DFT results

We ran PET-MAD-S 1.6 (machine-learned potential) on ZnCuAgSiTe4 [I-4] and found that its stiffness matrix element C44 is 27.83 GPa, its VRH Poisson's ratio is 0.325, its polycrystalline P-wave velocity is 3.657 km/s, its S-wave velocity of the polycrystalline material is 1.861 km/s and its elastic Debye temperature θ_D is 203.8 K.